Computed values

NpLi2KI6 (R3, no. 146) by r²SCAN+rVV10 -> ab-plane hole mass 38 m0, hole effective mass along c 7.9 m0